First-principles data

According to r²SCAN+rVV10, Ti₁ on H-passivated diamond(111) (one H per top C atom) has a shortest distance to an H atom at the transition state of the lowest-barrier hop of 2.54 Å, a Δz from the clean surface's topmost atom, at the saddle point of the hop with the lowest activation energy of 2.25 Å, a Bader charge at the saddle point for the most favorable hop of 0.10 e and a Hirshfeld spin moment (absolute value) of the diffusing adatom at the top of the lowest hopping barrier of 3.69 Bohr magnetons.